Computed values

r2SCAN run on Sr2AgGa3Sn4 (P-4m2) finished: enthalpy of formation = -0.34 eV per atom
r2SCAN run on Cr2MnFe (Pmmm) finished: enthalpy of formation = 0.15 eV per atom
r2SCAN run on CaIrIn2Al2 (Pmma) finished: enthalpy of formation = -0.62 eV per atom
r2SCAN run on MgSc2Hf3N6 (C2/m) finished: enthalpy of formation = -1.96 eV per atom
r2SCAN run on Ca2Cu3AuGe4 (P-4m2) finished: enthalpy of formation = -0.38 eV per atom
r2SCAN run on Ti3Cu4Zn (P4/mmm) finished: enthalpy of formation = -0.10 eV per atom
r2SCAN+rVV10 run on K2TeSe2 (Cmc21) finished: enthalpy of formation = -0.98 eV per atom
r2SCAN+U+rVV10 run on Rb2MgMnBr6 (R-3m) finished: enthalpy of formation = -1.70 eV per atom
r2SCAN run on Pd9Au2Sn (P4/mmm) finished: enthalpy of formation = -0.21 eV per atom
r2SCAN+U+rVV10 run on RbAgCuCl5 (C2/c) finished: enthalpy of formation = -1.01 eV per atom
r2SCAN+rVV10 run on C7H13N3O5 (P21) finished: enthalpy of formation = -0.35 eV per atom
r2SCAN run on Fe7Zn (Fm-3m) finished: enthalpy of formation = 0.06 eV per atom